Within r2SCAN+rVV10, a surface W atom (bonded to 10 W, and to S of the adsorbate; 0.1 Å above the adsorbate-free surface's top heavy atom; one of 2 alike) beside the adsorbed product of the step EtSH → SEt* + H* (EtSH dissociates at a bond to H) on clean W(110) (coverage 0.88 per nm²) (remark: the product may have lower forms) is found to have a shortest W–W bond length of 2.69 Å, a length of the longest tungsten–tungsten bond of 3.18 Å and a W–S bond length to the adsorbate of 2.43 Å.